Computed values

r2SCAN predicts that the neutral phosphorus vacancy in orthorhombic Al₄GaP₂Sb₃ [#44] (supercell of 30 atoms) has an average nearest-neighbor outward relaxation at the defect site of -0.287 Å and a max. displacement of host atoms of 0.666 Å.
PET-OMat-S (machine-learned potential) predicts that tetragonal WTi₂B₂ [#127] (remark: without LO-TO splitting) has a highest optical phonon frequency at Γ of 641 cm-1.
HSE06 gives the (100) facet of tetragonal RhIrW₂ [#139] (t_film = 3.9 Å) a theoretical E_gap of 0.00 eV.
PBEsol+D3(BJ) gives the (112̄0) facet of corundum-type In₂S₃ (t_film = 6.6 Å) an electron affinity (EA) of 5.24 eV.
r²SCAN50 gives CsRbH2Cl4 [I422] a cell volume per atom of 28.0 Å^3/atom.
HISS gives iron on the silicon site in monoclinic MgBa₂Si₂O₇ (1 in every 8 substituted) (remark: doubtful: the cell isn't fully relaxed) a theoretical largest spacing between adjacent energy levels near the Fermi level of 3.279 eV, a theoretical highest occupied to lowest unoccupied eigenvalue gap of 3.279 eV, a net spin magnetization integrated over the cell of 4 μ_B and a largest local magnetic moment (spin contribution) of 3.143 μ_B. Experimentally, MgBa2Si2O7 (phase not stated) has a band gap of 7.44 eV (approximate, host of Eu-doped phosphor, photoluminescence excitation).
PBEsol+D3(BJ) gives the (112̄0) facet of trigonal ordered ZnS₀.₂₅Se₀.₇₅ [#156] (t_film = 9.8 Å) (remark: doubtful: it includes the strain energy of another functional's geometry) a surface energy σ of 0.68 J/m^2.
PET-MAD-S 1.6 (machine-learned potential) gives monoclinic Y₂Sc₂GeBiTe₂ [#10] a cell volume per atom of 27.3 Å^3/atom.
r²SCAN+SOC gives the (11-20) surface of InSnSb [P3m1] (4.3 Å film) a work function of 4.29 eV.
PBEsol predicts that nitrogen on the oxygen site (site 4 of 4) in triclinic Nb₂Cu₃O₈ [#2] (1 in every 16 substituted) (remark: not the ground state; doubtful: the moment doesn't fit the electron count, so bands are partly filled on this k-mesh) has a mean density of states in a window of roughly ±0.4 eV centred on EF of 0.336 states/eV per atom, a spin polarization around the Fermi energy of -4.52 %, a net spin magnetization integrated over the cell of 3.903 μ_B and a largest local magnetic moment (spin contribution) of 0.518 μ_B.
r2SCAN gives a neutral Al vacancy (site 2 of 6) in Ru3CuAl6 [Amm2] (30-atom cell, from the pure elements) a formation enthalpy of 1.66 eV.
SevenNet-0 (machine-learned potential) gives KPtF6 [R-3] an elastic stiffness coefficient c44 of 4.90 GPa, a Poisson's ratio (Voigt–Reuss–Hill average) of 0.332, an aggregate compressional wave velocity VP of 2.310 km/s, a shear sound speed (polycrystalline) of 1.159 km/s and a θD^el of 155.5 K.